- 4H-SiC (No. 186), F–Si complex (F_i–Si_C), 4H structure, net charge +1, Cs-symmetric geometry: PBEsol at r2SCAN's lattice average distance between the defect F atom and 2 neighboring Si atoms 1.679 Å, defect bond length d_Si-F (shortest) 1.666 Å
- Si, F–Ge complex (F_i–Ge_Si), q = +1, point group C1, approximately Cs: r2SCAN average distance between the defect F and its 2 neighbouring Si atoms in a supercell of 64 lattice sites sampled at a single k-point 1.741 Å, net μ_spin 0 μB